compound  symmetry  method  result
Ba3Ta6Si4O26  No. 189  r²SCAN  powder SHG coefficient 0.55 pm/V; max. d_SHG (all polarizations parallel) 0.79 pm/V; Miller δ 0.024 pm/V
Zn3BeSe4  No. 215  r²SCAN  powder SHG coefficient 12.4 pm/V; max. d_SHG (all polarizations parallel) 17.0 pm/V; index of refraction (n) 2.485; Miller δ 0.090 pm/V